NaCl-type rubidium hydride, (001) slab, 11.9 Å slab; HSE06@PBE; electron affinity: 0.7 eV
anti-CdCl2-type cesium monoxide (R3̄m, rhombohedral), (112̄0) slab, 8.3 Å slab; DFT (PBE); electron affinity: 1.3 eV; vs experiment: Cs2O (R-3m): electron affinity = 0.6 eV (n-type)
β-bismuth trioxide, (001) slab, 5.5 Å slab; r2SCAN+rVV10; electron affinity: 3.9 eV
SnSSe (P3m1), sheet, 1 layer; DFT (LDA) (remark: doubtful); electron affinity: 5.3 eV
2H-tungsten telluride, free-standing 2D crystal, 2 layers thick; DFT (r2SCAN); electron affinity: 3.6 eV
NaCl-type strontium sulphide, (110) slab, 10.7 Å slab; DFT (PBE); electron affinity: 2.1 eV
Pb4SnSe5 (R-3m), (11-20) surface, 4.3 Å film; DFT (PBE); electron affinity: 3.3 eV
HfSSe (P3m1, trigonal), free-standing 2D crystal, layer number N = 1; rVV10; electron affinity: 5.0 eV
ferroelectric orthorhombic zirconium oxide, (100) slab, 5.3 Å slab; DFT (PBE); electron affinity: 3.6 eV; vs experiment: ZrO2 (phase not stated): electron affinity = 2.07 eV
silver gallate (P3m1, trigonal), (112̄0) slab, 4.6 Å slab; DFT (PBE); electron affinity: 4.8 eV
thortveitite (scandium pyrosilicate) (C2/m, monoclinic), (110) slab, 10.2 Å slab; DFT (LDA); electron affinity: 3.5 eV
rutile germanium oxide (P4₂/mnm, tetragonal), (101) slab, 4.8 Å slab; HSE06@PBE; electron affinity: 4.1 eV
Ga₆Te₂SeS₃, free-standing 2D crystal; DFT (r2SCAN) (remark: doubtful); electron affinity: 4.1 eV
ordered Hg₀.₅Zn₀.₅S (P3m1, trigonal), (112̄0) slab, 7.9 Å slab; DFT (PBEsol); electron affinity: 4.4 eV
wurtzite indium(III) phosphide, (101̄0) slab, 14.6 Å slab; DFT (PBE); electron affinity: 4.3 eV; vs experiment: InP (F-43m): electron affinity = 4.4 eV (approximate value)
ordered SnS₁.₂₅Se₀.₇₅ (P3m1, trigonal), free-standing 2D crystal, 2 layers thick; PBE+D3(BJ) (remark: doubtful); electron affinity: 5.1 eV